First-principles data

1. Pb2SeTe in R-3m, No. 166, Pb-site Tl (Tl_{Pb}), substituted fraction x = 1/14: BLYP (remark: doubtful: it includes the strain energy of another functional's geometry) substitutional energy 0.86 eV
2. Ti3HfO8 in C222, No. 21, O-site P (P_{O}) (site 1 of 3), substituted fraction x = 1/24: DFT (PBEsol) substitutional energy 7.04 eV
3. B20 RuGe in P213, As substituting for Ge, 1 in 16: DFT (PBEsol) substitutional energy 0.38 eV
4. BiSbTe3, Sb-site Ti (Ti_{Sb}) in a sheet, substituted fraction x = 1/4: DFT (PBEsol) (remark: doubtful) substitutional energy -0.96 eV